Calculated properties

When Sn on Cd's site in zinc-blende CdTe (F-43m) (charge 0, atom: Te with 3 Cd at 2.83 Å and 1 Sn at 3.06 Å, 3.1 Å from the defect) is calculated with PBEsol ΔSCF on r2SCAN geometries (remark: such values missed their lab check, which had only other elements), the Te 3d core-electron binding energy shift (ΔCEBE) relative to the pristine lattice is -0.22 eV.